compound  system  theory  remark  ¹⁷O quadrupole coupling C_Q (eQV_zz/h) [MHz]
a-InGaZnO4 cooled at a rate of 3 × 10¹² K/s  O atom (bonded to 1 In, 1 Ga and 2 Zn; 3.32 Å from the defect) at an O vacancy holding one H (charge +1; as H on metal; the missing O was bonded to 1 In and 2 Ga; nearest metals Ga at 1.5 Å, Ga at 2.0 Å, In at 2.5 Å, In at 3.2 Å and Ga at 3.6 Å)  LAK on r2SCAN geometries  such values missed their lab check; a learned potential made the glass; includes a lasting rearrangement of the glass  -3.31